Simulation summary

Within r2SCAN+rVV10, polar orthorhombic (Pca21) ZrO2 with La on 6.25% of the cation sites and compensating vacancies on 1.56% of the O sites (clamped to the polar phase's (001) plane at +2% biaxial strain, in its own lowest orientation, one quasi-random Zr30La2O63 cell) is found to have a cell volume divided by the number of cation sites of 35.28 Å3 and a (σ_xx + σ_yy)/2 with z along the plane normal, tensile positive of 5.0 GPa.

Bi on Y's site in cubic Y2O3 (Ia-3) (on the Y site with 6 O neighbours at a mean 2.28 Å, net spin 1 μB at charge -3 and 0 μB at charge -4) was studied in HSE06 (remark: one charge is never the lowest (negative U); it has rearranged away from the named sites; the same atoms are lower as another defect), where its transition level ε(4−/3−) measured from the VBM equals 5.19 eV and its transition level ε(4−/3−) measured down from the CBM equals 0.47 eV.

Within r2SCAN, indium diffusion along the coincidence-site-lattice interface between copper (111) and titanium-terminated TiN(111) (matched at 4:3 surface cells, rotated by 30°, TiN strained by -2.4% and -2.4%) (remark: this method missed its lab check; an idealized interface; may depend on the cell's width) is found to have a segregation energy from the Cu lattice interior, most stable bulk site as reference (negative = stable segregation) of -0.15 eV.

Within r2SCAN, V_O + Cl near the interface of a-SiO2 on a-InGaZnO4 (5.6 Å into the amorphous SiO2 from interface 1) (remark: one site in one model; a lower state of another sort isn't counted; not checked against measurements) is found to have an E_bind of Cl (isolated-atom reference, positive = stable against loss of the atom), E_F at the amorphous InGaZnO4 VBM of 2.42 eV, an E_bind of Cl (isolated-atom reference, positive = stable against loss of the atom), E_F at mid-gap of amorphous InGaZnO4 of 3.18 eV and an energy gain on capture of a free Cl atom (positive if bound), Fermi level at the a-InGaZnO4 conduction band minimum of 3.93 eV.

Within HSE06+D3(BJ), W_Hf near the a-HfO2/monolayer WSe2 interface (2.7 Å into the amorphous HfO2 from interface 1, at a site bonded to 7 O) (remark: one site in one model; this method missed its lab check) is found to have a thermodynamic transition level ε(+1/0) relative to the valence band maximum of amorphous HfO2 of 3.74 eV and a separation between the amorphous HfO2 conduction-band edge and the +1/0 trap level, E_C − E_t of 1.81 eV.

Within harmonic transition-state theory on RPBE//rev-vdW-DF2, the surface reaction SiBr3CH3* → SiBr2CH3* + Br* over ZrSi2(021), Si-terminated, axes c < a < b (remark: the saddle is mainly another motion than the bond's breaking) is found to have a log10 k_b (s⁻¹ per site, unit coverages) at 300 °C of -3.2 and a log10 of the reactive sticking coefficient at 300 °C of -12.6.

Within PBEsol ΔSCF on r2SCAN+rVV10 geometries, a B atom (bonded to 3 F, and to N of the surface) of intact adsorbed BF3 on bare cubic TaN(100), distorted (coverage 0.65 per nm²) (remark: not checked against measurements; the thin slab distorts; the surface is metastable, as it has a lower form; the slab is probably too thin, so it may be 0.4 eV off) is found to have a XPS chemical shift of B 1s vs. B bonded to 3 F in BF3(g) (adsorbate-free surface work function added) of -5.05 eV.

One triplet O2 molecule in amorphous Al2O3 (at one cell's lowest site, centred 2.47 Å from the nearest atom of the undisturbed glass, closest contact O to Al 2.40 Å) was studied in PBE0-D3(BJ) on r2SCAN+rVV10 geometries (remark: not checked against measurements; a learned potential made the glass; the search can miss sites where the gas takes an electron or reacts), where its energy of solution from the gas phase (negative if energetically favourable) equals 1.37 eV.

Within ωB97M-V/SMD//B3LYP-D4, the second transition state in the aqueous cleavage of the Ge-Ge bond of GeH(GeH3)2-GeH3 (a cluster model of germanium) by NH2O⁻ (3 further explicit waters, etchant at 1 mol/L, direct path with no adduct; at this point: H transfer) is found to have an IAO net charge q(Ge) of the central atom of 0.53 e and an IAO charge on the leaving Ge of -0.02 e.

A freestanding (11-20) thin film (t = 1.13 nm) of molybdenum monophosphide (P-6m2, hexagonal) (7 atomic layers, with 5.6 N atoms/nm² adsorbed in an ordered layer on the top face, 300 K, current along [1-100]) was studied in PBEsol + non-self-consistent spin-orbit coupling on rescaled r2SCAN geometries (remark: not checked against measurements; functionals differ widely on its moments), where its Sharvin conductance per unit width with E_F shifted by -0.2 eV equals 4.15 G₀/nm, its Sharvin conductance per unit width with E_F shifted by -0.1 eV equals 4.35 G₀/nm, its Sharvin conductance per unit width with E_F shifted by +0.1 eV equals 4.52 G₀/nm and its Sharvin conductance per unit width with E_F shifted by +0.2 eV equals 3.80 G₀/nm.

Within LDA on r2SCAN+rVV10 geometries, a substrate-free HfO2 film 5 cation layers thick, cut parallel to the (101) plane of the tetragonal P42/nmc crystal (indexed on a 3.6 × 3.6 × 5.2 Å cell, with 1 H2O taken up on each face per 45 Å² cell) (remark: the same calculation in r2SCAN+rVV10 missed its lab check; the bare film is only metastable) is found to have an average adsorption energy E_ads per H2O molecule, referenced to the clean slab (negative if favourable) of -2.101 eV.

Within DD-PBE0 on HSE06 geometries, substitutional Tc in carbon (Fd-3m, cubic) (charge +1, spin 1, about Td symmetry, nucleus: C with 4 C at 1.52 to 1.55 Å, 3.93 Å from the atom with the most spin, mean of 12 alike) is found to have an A_iso(¹³C) of 1.20 MHz, an anisotropic ¹³C HFC A_aniso (A∥ = A_iso + 2A_aniso) of 0.47 MHz and a N↑ − N↓ in the atom's Voronoi cell of 0.003 electrons.